DFT results

| Formula | Space group | Case | measured | Theory | Remark | Result |
|---|---|---|---|---|---|---|
| tetragonal B₂NAs | No. 115 | pressurized to 2.5 GPa | - | DFT (r2SCAN) | doubtful: the gap is so narrow that the bands may be crossed or inverted | calculated min. direct gap 0.131 eV |
| trigonal RbMgInCl₆ | No. 149 | with the lattice vectors of RbMgBiCl₆ | - | DFT (r2SCAN) | - | static k value 6 |
| orthorhombic V₂CuS₄ | No. 44 | - | V2CuS4 (spinel, Fd-3m): band gap 0 eV (a metal, no gap) | HSEsol | - | calculated energy gap 0.0 eV |
| cubic CuBC₄N₄ | No. 215 | ε_biax = -1.2% in the (111) plane | - | PET-OMAD-S (machine-learned potential) | - | total energy per atom referenced to zero strain 0.734 meV per atom; mean in-plane stress σ∥ (positive = tensile) -0.699 GPa |
| Ag2SnSTe2 | Cmc21 | - | - | PET-OMat-S (machine-learned potential) | - | bulk modulus B0 39 GPa |
| monoclinic Sn₂Ge₄Se₂TeS₃ | No. 8 | - | - | DFT-PBEsol | - | density 5.523 g cm⁻³; nearest-neighbor distance averaged over all atoms 2.641 angstrom; length of lattice vector a 21.21 angstrom; cell length b 3.973 angstrom; lattice constant c 6.811 angstrom; ∠(a, c) of the conventional cell 107.7 deg |
| orthorhombic In₃B₂As₅ | No. 44 | - | - | hybrid DFT (HSE06) | - | calculated min. direct gap 0.570 eV; directionally averaged hole effective mass (harmonic mean) 0.101 m_0 |
| tetragonal RuWO₅ | No. 107 | - | - | DFT-PBEsol | - | D(E) averaged from about 0.2 eV below to about 0.2 eV above EF 0.591 states/eV per atom; spin polarization near EF -7.34 %; largest atomic spin magnetic moment 0.457 μB |
| tetragonal ScNbSn | No. 129 | - | - | DFT-PBEsol | - | D(E) averaged from about 0.4 eV below to about 0.4 eV above EF 0.805 states/eV per atom; max. Γ phonon freq. (computed cell) 235.4 cm-1 |
| hexagonal Mg₃AlB₈ | No. 191 | - | - | DFT (r2SCAN) | - | average volume per atom 9 Å3/atom |
| trigonal Cd₅ZnS₄Se₂ | No. 156 | - | - | Stillinger-Weber (force field) | - | elastic constant C44 33.42 GPa; ν (Hill average) 0.259; polycrystalline longitudinal sound velocity 4.726 km/s; shear sound speed (polycrystalline) 2.695 km/s; Debye temperature (elastic) 305.9 K |
| trigonal ZnHfN₂ | No. 156 | pressurized to 10 GPa | - | G0W0+BSE | - | RI at 589 nm (incl. excitons) 2.876 |
| trigonal In₆P₃NSb₂ | No. 156 | - | - | DFT (r2SCAN) | - | D(E) averaged from about 0.4 eV below to about 0.4 eV above EF 0.092 states/eV per atom |
| HfZrRu2Sb2 | P-4m2 | +2.4% uniaxial strain along [110], other dimensions held | - | DFT (r2SCAN) | - | lowest optical phonon frequency at Γ (imaginary shown as negative) 81.49 cm-1 |
| hexagonal Mo₂BSi | No. 194 | with the lattice vectors of Mo₂BGe | - | DFT (LDA) | - | D(E) averaged from about 0.2 eV below to about 0.2 eV above EF 0.530 states/eV per atom |
| monoclinic BiAsS | No. 12 | pressurized to 1 GPa | - | r²SCAN+D3(BJ) | doubtful | D(E) averaged from about 0.2 eV below to about 0.2 eV above EF 0.030 states/eV per atom |